DFT results

Within DFT-HSE06, NaBC [P6_3/mmc] (biaxial ε∥ = +3%, (0001) plane) is found to have a calculated min. direct gap of 1.956 eV. Within B1WC, indium gallium phosphide (InGa2P3) [Imm2] is found to have a calculated min. direct gap of 2.098 eV. magnesium yttrium oxide (Mg3Y2O6) [R3m] was studied in DFT-PBEsol, where its calculated min. direct gap equals 2.207 eV. Within DFT-PBEsol, InGa2AlSb2As2 [Cm] (-3% axial strain in the [001] direction) (remark: doubtful: the gap is so narrow that the bands may be crossed or inverted) is found to have a calculated min. direct gap of 0.087 eV. AsP5 [Cm] was studied in HSE06+D3(BJ), where its calculated min. direct gap equals 0.741 eV. Within DFT (LDA), NaBO2 [Cmc2_1] (-3% axial strain in the [010] direction) (remark: doubtful: it relaxed to a cell whose proportions differ from the given one's by over 8%) is found to have a calculated min. direct gap of 4.281 eV. sodium yttrium bismuth oxide (Na2YBiO4) [P2/m] (under 7.5 GPa) was studied in HSE12, where its calculated min. direct gap equals 3.860 eV. rubidium cadmium fluoride (Rb2CdF4) [I4/mmm] (+1.6% biaxial strain parallel to (001), zero out-of-plane strain) was studied in DFT-HSE06, where its calculated min. direct gap equals 6.898 eV.